Formula  Space group  Theory  Result
Y₄Ni₄Ga  C2/m  r²SCAN  orbital-resolved DOS at EF for Y 4d (eV⁻¹ per Y atom) 0.75; orbital-resolved DOS at EF for Ni 3d (eV⁻¹ per Ni atom) 0.46; orbital-resolved DOS at EF for Ga 4s (eV⁻¹ per Ga atom) 0.020; orbital-resolved DOS at EF for Ga 4p (eV⁻¹ per Ga atom) 0.72
Hf₂Ti₃Ir  P6₃/mmc  r²SCAN  net spin magnetisation including spin-orbit coupling 0.00 μB per formula unit
PtV₂Te₆  C2/m  r²SCAN+rVV10  N(EF) 0.61 per eV per atom
MgPd₂Pt₄  C2/m  r²SCAN  C_abs/V of a small sphere in water (400–700 nm) 13 μm²/μm³; C_abs/V of a small sphere in water (700–1350 nm) 2.7 μm²/μm³